| compound | case | method | remark | result |
|---|---|---|---|---|
| gas-phase reaction Y(OMe)3 + NH3 → Y(NH2)(OMe)2 + MeOH | - | transition-state theory on CCSD(T)//ωB97M-V | not checked against measurements; the saddle lies below the separated products; the reactants first form a complex; the barrier from the reactants' complex may be much higher | log10 of the rate per molecule in s⁻¹ under 100 Pa of the co-reactant (200 °C) -1.8; log10 of the rate per molecule in s⁻¹ under 100 Pa of the co-reactant (300 °C) -0.3; log10 of the rate per molecule in s⁻¹ under 100 Pa of the co-reactant (400 °C) 0.8 |
| gas-phase reaction TiEt4 + NH3 → TiEt3(NH2) + C2H6 | - | transition-state theory on ωB97M-V//PBE0-D3(BJ) | not checked against measurements; the barrier from the reactants' complex may be much higher | log10 of the rate per molecule in s⁻¹ under 100 Pa of the co-reactant (200 °C) -4.7; log10 of the rate per molecule in s⁻¹ under 100 Pa of the co-reactant (300 °C) -3.6; log10 of the rate per molecule in s⁻¹ under 100 Pa of the co-reactant (400 °C) -2.8 |
| the gas-phase reaction Sc(OEt)3 + H2O → Sc(OH)(OEt)2 + EtOH | - | transition-state theory on ωB97M(2)//PBE0-D3(BJ) | not checked against measurements; the saddle lies below the separated products; the reactants first form a complex; the barrier from the reactants' complex may be much higher | log10 of the rate per molecule in s⁻¹ under 100 Pa of the co-reactant (400 °C) 6.4 |
| gas-phase reaction SiH2Cl2 + HF → SiH2FCl + HCl | - | transition-state theory on r2SCAN-D4//PBE0-D3(BJ) | not checked against measurements; the barrier from the reactants' complex may be much higher | log10 of the rate per molecule in s⁻¹ under 100 Pa of the co-reactant (200 °C) -6.8; log10 of the rate per molecule in s⁻¹ under 100 Pa of the co-reactant (300 °C) -5.1; log10 of the rate per molecule in s⁻¹ under 100 Pa of the co-reactant (400 °C) -3.9 |
| gas-phase reaction TiEt4 + H2S → TiEt3(SH) + C2H6 | - | transition-state theory on CCSD(T)//PBE0-D3(BJ) | not checked against measurements; the barrier from the reactants' complex may be much higher | log10 of the rate per molecule in s⁻¹ under 100 Pa of the co-reactant (200 °C) -2.1; log10 of the rate per molecule in s⁻¹ under 100 Pa of the co-reactant (300 °C) -1.5; log10 of the rate per molecule in s⁻¹ under 100 Pa of the co-reactant (400 °C) -1.0 |
| the gas-phase reaction WCl5 + HF → WFCl4 + HCl | - | transition-state theory on ωB97M(2)//PBE0-D3(BJ) | not checked against measurements; spin-orbit coupling is treated only roughly; the barrier from the reactants' complex may be much higher | log10 of the rate per molecule in s⁻¹ under 100 Pa of the co-reactant (200 °C) 1.3; log10 of the rate per molecule in s⁻¹ under 100 Pa of the co-reactant (300 °C) 1.6; log10 of the rate per molecule in s⁻¹ under 100 Pa of the co-reactant (400 °C) 1.9 |
| gas-phase reaction SiH2(NEt2)2 + NH3 → SiH2(NH2)(NEt2) + HNEt2 | - | transition-state theory on r2SCAN-D4//PBE0-D3(BJ) | not checked against measurements; the barrier from the reactants' complex may be much higher | log10 of the rate per molecule in s⁻¹ under 100 Pa of the co-reactant (200 °C) -9.9; log10 of the rate per molecule in s⁻¹ under 100 Pa of the co-reactant (300 °C) -7.9; log10 of the rate per molecule in s⁻¹ under 100 Pa of the co-reactant (400 °C) -6.4 |
| gas-phase reaction NbCl5 + HF → NbFCl4 + HCl | - | transition-state theory on ωB97M-V//PBE0-D3(BJ) | not checked against measurements; the barrier from the reactants' complex may be much higher | log10 of the rate per molecule in s⁻¹ under 100 Pa of the co-reactant (200 °C) 2.8; log10 of the rate per molecule in s⁻¹ under 100 Pa of the co-reactant (300 °C) 2.9; log10 of the rate per molecule in s⁻¹ under 100 Pa of the co-reactant (400 °C) 2.9 |
| gas-phase reaction MoCp2H2 + H2 → MoCpH3 + CpH | - | transition-state theory on CCSD(T)//PBE0-D3(BJ) | not checked against measurements; the saddle lies below the separated products; a ground state's spin is unsure; the products need a change of spin; oxidative addition wasn't searched | log10 of the rate per molecule in s⁻¹ under 100 Pa of the co-reactant (200 °C) -26.2; log10 of the rate per molecule in s⁻¹ under 100 Pa of the co-reactant (300 °C) -19.6; log10 of the rate per molecule in s⁻¹ under 100 Pa of the co-reactant (400 °C) -14.9 |
| the gas-phase reaction Li(iPr-amd) + H2O → Li(OH) + HiPr-amd | iPr-amd: N,N'-diisopropylacetamidinato | transition-state theory on CCSD(T)//PBE0-D3(BJ) | not checked against measurements; the saddle lies below the separated products; the reactants first form a complex; the barrier from the reactants' complex may be much higher | log10 of the rate per molecule in s⁻¹ under 100 Pa of the co-reactant (200 °C) 3.2; log10 of the rate per molecule in s⁻¹ under 100 Pa of the co-reactant (300 °C) 4.0; log10 of the rate per molecule in s⁻¹ under 100 Pa of the co-reactant (400 °C) 4.5 |
| the gas-phase reaction Sc(OMe)3 + NH3 → Sc(NH2)(OMe)2 + MeOH | - | transition-state theory on r2SCAN-D4//PBE0-D3(BJ) | not checked against measurements; the saddle lies below the separated products; the reactants first form a complex; the barrier from the reactants' complex may be much higher | log10 of the rate per molecule in s⁻¹ under 100 Pa of the co-reactant (200 °C) -0.6; log10 of the rate per molecule in s⁻¹ under 100 Pa of the co-reactant (300 °C) 0.9; log10 of the rate per molecule in s⁻¹ under 100 Pa of the co-reactant (400 °C) 2.0 |
| gas-phase reaction GeEt4 + NH3 → GeEt3(NH2) + C2H6 | - | transition-state theory on CCSD(T)//PBE0-D3(BJ) | not checked against measurements; the barrier from the reactants' complex may be much higher | log10 of the rate per molecule in s⁻¹ under 100 Pa of the co-reactant (200 °C) -23.8; log10 of the rate per molecule in s⁻¹ under 100 Pa of the co-reactant (300 °C) -19.1; log10 of the rate per molecule in s⁻¹ under 100 Pa of the co-reactant (400 °C) -15.8 |